Computed values

IrRhPt4Al6 (space group I4/mmm) by DFT-PBEsol -> cell volume per atom 14 Å³/atom
CaCuTeF (space group P4/nmm), +0.75% isotropic strain within the (001) plane by DFT-PBEsol -> energy relative to the unstrained structure 0.539 meV/atom, average in-plane stress (tensile positive) 0.697 GPa